{"formula": "FeO6Pb2Ta", "sg": "P4/mmm, No. 123", "case": "+5.4% shear strain between [110] and [001]", "xc": "DFT-HSE06", "remark": "not the ground state", "net spin moment [μB per atom]": 0.50}
{"formula": "HfO4Si", "sg": "R-3m, No. 166", "xc": "DFT-PBE", "mass per unit volume [g cm⁻³]": 3.305, "mean nearest-neighbor separation [angstrom]": 1.748, "lattice constant a [angstrom]": 5.551, "unit cell dimension c [angstrom]": 30.57, "average distance from the Hf site to its 4 nearest neighbors [angstrom]": 1.914, "experiment": "HfO4Si (hafnon, zircon type, I41/amd): density = 7 g/cm³"}
{"formula": "MnTiO2Br2", "case": "sheet", "xc": "DFT-PBE", "remark": "doubtful", "vacuum work function [eV]": 6.00}
{"formula": "BaCaO6Zr2", "sg": "P4/mmm, No. 123", "case": "at 8 GPa", "xc": "HSE06@PBE", "calculated smallest valence-to-conduction band gap at the same k-point [eV]": 5.506}
{"formula": "Ge2InGaTe5", "sg": "P3m1", "case": "+2% biaxial strain in the (0001) plane", "xc": "rev-vdW-DF2", "volume per atom [Å^3/atom]": 28.6}
{"formula": "B2NP", "sg": "P-3m1", "xc": "DFT (LDA)", "mean density of states in a window of roughly ±0.2 eV centred on EF [states/eV per atom]": 0.276, "mean carrier speed at the Fermi energy [10⁵ m/s]": 9.923}
{"formula": "GeSi4C5", "sg": "Cm", "xc": "DFT-PBE", "remark": "doubtful", "conduction-band effective mass [m_e]": 0.30}
{"formula": "ordered Ga0.75Al0.25", "sg": "I4/mmm, No. 139", "case": "at 4 GPa", "xc": "DFT-PBE", "volume per atom [Å^3/atom]": 17.2}
{"formula": "MnS", "sg": "I-4m2, No. 119", "case": "-1.5% biaxial strain in the (001) plane", "xc": "DFT-PBEsol", "calculated band-gap energy [eV]": 0.95}
{"formula": "1T-PtSe2", "sg": "P-3m1", "case": "+2% uniaxial strain along [0001], other dimensions held", "xc": "PBE+D3(BJ)", "remark": "without LO-TO splitting", "highest Γ-point phonon frequency [cm^-1]": 216}
{"formula": "tetragonal SrTiO3", "sg": "I4/mcm", "case": "-3.6% biaxial strain in the (001) plane", "xc": "PET-OMat-S (machine-learned potential)", "strain energy per atom [meV per atom]": 31.57, "direction-averaged in-plane stress σip (positive for tension) [GPa]": -11.88}
{"formula": "rutile O2Ti", "sg": "P42/mnm, No. 136", "case": "+4.5% shear strain between [001] and [100]", "xc": "DFT-PBE", "remark": "doubtful", "conduction-band effective mass [m_e]": 0.86, "experiment": "unstrained O2Ti (anatase, I41/amd): electron mass = 1 m_e (smallest effective mass, slightly oxygen-deficient)"}
{"formula": "F8SbV", "sg": "C2/m, No. 12", "xc": "PBE+D3(BJ)", "average distance from the V site to its 6 nearest neighbors [angstrom]": 1.913}
{"formula": "Si4TaZr", "sg": "F222, No. 22", "case": "+3% uniaxial strain along [001]", "xc": "rSCAN", "mean density of states in a window of roughly ±0.2 eV centred on EF [states/eV per atom]": 0.240}
{"formula": "OSn", "sg": "F-43m, No. 216", "xc": "MACE-MPA-0 (machine-learned potential)", "remark": "doubtful: the cell is unstable against strain in DFT", "stiffness matrix element C11 [GPa]": 61.53, "stiffness matrix element C12 [GPa]": 61.37, "stiffness matrix element C44 [GPa]": -20.97}
{"formula": "Mo3Re7", "sg": "P3m1, No. 156", "case": "at 7.5 GPa", "xc": "DFT-PBEsol", "mean density of states in a window of roughly ±0.2 eV centred on EF [states/eV per atom]": 0.967}
{"formula": "ordered MoS0.5Se1.5", "case": "free-standing 2D crystal", "xc": "HSEsol", "calculated band-gap energy [eV]": 2.14}
{"formula": "C2CaGa2", "sg": "P2/m, No. 10", "xc": "DFT-r2SCAN", "mean density of states in a window of roughly ±0.2 eV centred on EF [states/eV per atom]": 0.298}
{"formula": "zinc-blende InSb", "sg": "F-43m", "xc": "PBEsol+D3(BJ)", "B0 [GPa]": 48, "experiment": "bulk modulus = 47 GPa (zincblende)"}
{"formula": "cubic SnTiO3", "sg": "Pm-3m", "xc": "DFT-PBE", "mass per unit volume [g cm⁻³]": 5.794, "mean nearest-neighbor separation [angstrom]": 2.137, "lattice constant a [angstrom]": 3.947, "average distance from the Sn site to its 12 nearest neighbors [angstrom]": 2.791}
{"formula": "LaNbO8TaY", "sg": "P2, No. 3", "case": "+0.75% biaxial strain in the (001) plane", "xc": "DFT-PBEsol", "lattice constant a [angstrom]": 5.227, "b [angstrom]": 5.589, "unit cell dimension c [angstrom]": 5.344, "mass per unit volume [g cm⁻³]": 6.745, "mean nearest-neighbor separation [angstrom]": 1.989, "shortest La–neighbor distance in the first coordination shell [angstrom]": 2.387}
{"formula": "ordered TiSi0.5Ge0.5", "sg": "Pmmm, No. 47", "xc": "MACE-MPA-0 (machine-learned potential)", "remark": "without LO-TO splitting", "highest Γ-point phonon frequency [cm^-1]": 344}
{"formula": "AlAs3GaIn", "sg": "P3m1, No. 156", "xc": "MACE-MPA-0 (machine-learned potential)", "volume per atom [Å^3/atom]": 25.6}
{"formula": "W4S3Se4Te", "sg": "P3m1", "xc": "GFN1-xTB (tight binding)", "calculated band-gap energy [eV]": 0.77}